Computed values

Crystal, Space group, Case, Theory, Remark, Result
CoSi2, Fm-3m, "jump of one host Si atom into a neighboring Si vacancy, 2.66 Å jump with fractional vector 0, 0, 0.5", DFT-r2SCAN, not checked against measurements; may depend on the cell's size, saddle-point energy relative to the initial state 1.88 eV
amorphous InGaZnO4 generated with a cooling rate of 270 K/ps, -, "Ga atom (neighbours O at 1.82, 1.85, 1.86 and 1.91 Å; nearest metal In at 3.04 Å; 2.4 Å from the defect) at interstitial H (charge 0; as H on metal; nearest metals Zn at 1.7 Å, Ga at 2.4 Å, Zn at 2.5 Å, Ga at 2.8 Å and In at 3.0 Å)", DFT-r2SCAN, a learned potential made the glass; the structure isn't a minimum in HSE06; this method's Ga and In couplings were 30 to 70% too small in two measured radicals; the isotropic part lacks core polarization; this form is never the stable one in HSE06, A_iso(⁶⁹Ga) -46.3 MHz; gallium-69 principal hyperfine value of least magnitude -44.4 MHz; intermediate-magnitude principal value of the ⁶⁹Ga hyperfine tensor -46.8 MHz; ⁶⁹Ga hyperfine coupling A_zz (largest-magnitude principal value) -47.6 MHz
o-HfO2(100)/a-SiO2 heterostructure, -, O atom (bonded to 3 Hf at 2.04 to 2.19 Å; 1.8 Å into the orthorhombic HfO2 from the interface) in a stack, PBEsol ΔSCF on HSE06 geometries, atoms' shifts narrowly missed their lab check; one small model of the interface, O 1s core-level shift relative to the mean binding energy inside orthorhombic HfO2 -0.08 eV; initial-state part of the O 1s shift (relative to the mean line inside the orthorhombic HfO2) -0.15 eV; final-state (screening) part of the O 1s shift (relative to the mean line inside the orthorhombic HfO2) 0.07 eV
cuprite cuprous oxide, -, "Na replacing Cu, μ_i = μ_i(pure element) for every species", r²SCAN with HSE06 band edges, not converged with the cell's size; not checked against measurements, defect formation enthalpy with the Fermi energy at midgap -1.30 eV; equilibrium charge state for a mid-gap Fermi level 0.00 e
"B/P co-doped amorphous silica (3 B and 2 P per 14 Si, Si28B6P4O75 supercell)", -, one N2 molecule, transition-state theory on PBE0-D3(BJ) on r²SCAN+rVV10 geometries, not checked against measurements; the glass is a bond-switching model; uncertain by an order of magnitude or more; a real film may be far more permeable, "log10 permeability in mol/(m s Pa) at 25 °C (dilute-gas limit, median of 5 cells) -32.3; log10 permeability in mol/(m s Pa) at 200 °C (dilute-gas limit, median of 5 cells) -25.8; log10 permeability in mol/(m s Pa) at 400 °C (dilute-gas limit, median of 5 cells) -22.5; log10 permeability in mol/(m s Pa) at 900 °C (dilute-gas limit, median of 5 cells) -19.0"
non-crystalline In2O3, -, "In atom (neighbours O at 2.07, 2.07, 2.15, 2.15 and 2.29 Å; nearest metal In at 3.24 Å; 2.43 Å from the defect) at an O vacancy (charge +2; the missing O was bonded to 3 In; nearest metals In at 2.4 Å, In at 2.6 Å, In at 2.8 Å, In at 3.8 Å and In at 3.9 Å)", DFT-r2SCAN, "not checked against measurements; a learned potential made the glass; without the cell's charged background, about 0.2 eV higher per unit of positive charge; with the core hole its sign may differ", "initial-state contribution to the In 1s binding energy shift from the average over In atoms in the defect-free film 0.31 eV; In 1s binding energy shift in the initial-state approximation, relative to the same atom without the defect 0.60 eV"
isolated neutral Pd–Hg atom pair, -, lowest-energy electronic solution found, scalar-relativistic r²SCAN, -, excitation energy from the lowest to the next electron configuration found at 1.3 Å 0.22 eV; excitation energy from the lowest to the next electron configuration found at 1.4 Å 0.91 eV
the reaction HCO* → CH* + O* on Si-terminated tetragonal MoSi2(112), -, -, r²SCAN+rVV10//rev-vdW-DF2, not checked against measurements; the surface itself rearranges, "surface reaction energy ΔE, each adsorbate in its own cell -1.48 eV"
TaF2 adsorbed on the (110) facet of Al3Ta with Al as the terminating layer, -, -, rev-vdW-DF2, -, q_Bader(ads) -0.57 e; ΔΦ (after minus before adsorption) at one adsorbate per 1.4 nm² 0.37 eV; upper end of the adsorbate's harmonic vibrational spectrum 611 cm^-1
electron attachment to an isolated CF3NO molecule with dissociation into neutral CF3 and the NO⁻ anion, -, parent molecule: trifluoronitrosomethane, PBE0-D3(BJ)//ωB97X-D3(BJ), not checked against measurements, thermodynamic threshold (T = 0 K) 1.37 eV
wurtzite AlN with 8.33% Sr and 8.33% Ti on the cation sublattice, -, "stress-free, Al40Sr4Ti4N48 SQS supercell, one configuration, monodomain", r²SCAN+rVV10, not checked against measurements, C11 323 GPa; C12 136 GPa; C13 113 GPa; C33 301 GPa; C44 97 GPa
gas-phase dissociation Sn(NMe2)4 → Sn(NMe2)3 + NMe2, -, -, B2GP-PLYP-D3(BJ)//ωB97X-D3(BJ), not checked against measurements, bond dissociation energy at 0 K 2.40 eV
stepwise complex formation equilibrium [TeF4(H2O)] + F⁻ ⇌ [TeF5]⁻ + H2O in aqueous medium, -, -, ωB97M-V/C-PCM//B3LYP-D4 with no outer waters, the same calculation in ωB97M-V/SMD missed its lab check, log₁₀ K_bind (25 °C) 23.5
unsupported (110) nanosheet comprising 8 cationic layers of orthorhombic Pca21-HfO2, -, "polar axis along c, under +3% biaxial strain, clean surfaces", one-shot HSE06 on r²SCAN+rVV10 orbitals and geometries, not checked against measurements; the k-mesh can miss a band edge, ionization energy averaged over both surfaces 6.89 eV; average electron affinity (EA) of the top and bottom surfaces 1.45 eV; calculated VBM–CBM gap (counting any surface states) 5.5 eV
La-substituted polar orthorhombic ZrO2 with La on 12.5% of cation sites and 3.12% of the O sites vacant to compensate it, -, "stress-free, Zr28La4O62 SQS supercell, one configuration", DFT-PBEsol, not checked against measurements; the polar phase is strongly distorted, bulk modulus (Voigt–Reuss–Hill average) 187 GPa; G_VRH 78 GPa
a-Al2O3 slab with 7.2 surface OH per nm², -, "Mo(C6H6)2 adsorbed on a full inhibitor layer of bis(dimethylamino)dimethylsilane (bound by SiMe2(NMe2)2 + H* → SiC4H12N* + C2H7N; 1.8 per nm²), less one molecule per cell,, slab cell with a surface area of 1.11 nm²", HSE06-D3(BJ)//r²SCAN+rVV10, not checked against measurements; a structure isn't fully relaxed; one patch of a glass that a learned potential made; the slab has a lower form, energy change on adsorption of the intact molecule (negative if bound) -1.15 eV